Formula & Symmetry & Case & Theory & Result \\
\hline
Cu3 S2 Ta1 Te2 & Cmm2 & -3% [010] uniaxial strain & r²SCAN & lowest optical phonon at the zone centre (negative if imaginary) 69.38 cm⁻¹; mean electronic relative permittivity 7.377; long-wavelength refractive index (mean over directions) 2.716 \\
Be4 O7 Se1 & F4̄3m & - & GGA-PBEsol & lowest optical phonon at the zone centre (negative if imaginary) 133.5 cm⁻¹ \\
Co1 In2 Sc3 & P4/mmm & (110) plane strained biaxially by +1.2% & r²SCAN & lowest optical phonon at the zone centre (negative if imaginary) 74.46 cm⁻¹ \\
CdI2-type HfTe₂ & - & at 0.5 gigapascals & rev-vdW-DF2 & lowest optical phonon at the zone centre (negative if imaginary) 90.60 cm⁻¹ \\